First-principles data

At the HSE06 level, Ba5SrLa2In8 (#139) (biaxially strained by +2% in the (100) plane) shows a density of states N(E) averaged over approximately EF ± 0.4 eV of 0.550 states/eV per atom, a strain-induced change in total energy of 6.312 meV per atom and an average in-plane stress (σxx + σyy)/2 (tensile > 0) of 1.328 GPa.
According to BEEF-vdW, YPtAlGe (#63) (biaxially strained by -3% in the (001) plane) has an atomic volume of 19.1 Å³/atom.
At the PBEsol0 level, eriochalcite (H4CuO2Cl2) (under 7.5 GPa) shows a calculated energy band gap of 3.82 eV.
At the r²SCAN+rVV10 level, NaYAg2Cl6 (#146) (under 6 GPa) shows a me* of 0.45 m₀.
At the r2SCAN level, Mg2GeSe4 (#227) (biaxially strained by +1.5% in the (001) plane) shows a density of 4.449 g cm⁻³, a mean nearest-neighbour (NN) spacing of 2.494 Å, a min. Mg–1NN distance of 2.675 Å, a longest Mg bond length in the first coordination shell of 2.715 Å and a (001) out-of-plane strain of -1.619 %.
According to MACE-MPA-0 (machine-learned potential), Ti3TaCN (#38) has a minimum optical phonon frequency ω_min at the Γ point (imaginary modes negative) of 77.10 cm⁻¹.
At the r2SCAN level, CsHgNO3Cl2 (P63/mmc) (-0.5% biaxial strain in the (10-10) plane) shows a me* of 1.06 m₀.
At the DD-RSH-CAM level, RbBrF2 (R-3m) shows a calculated energy band gap of 7.85 eV.